a-InGaZnO4 model prepared by cooling at 270 K/ps, O atom (bonded to 1 In, 2 Ga and 1 Zn; 2.88 Å from the defect) at interstitial H (charge -1; as a hydroxyl; nearest metals Ga at 2.2 Å, Ga at 2.3 Å, Ga at 2.6 Å, Zn at 2.7 Å and Ga at 2.8 Å)
functional: LAK on r2SCAN geometries
remark: such values missed their lab check; a learned potential made the glass; metals trap two of the electrons, and in HSE06 such forms are almost never as stable as charge +1; includes a lasting rearrangement of the glass
quadrupole coupling C_Q of ¹⁷O: -3.20 MHz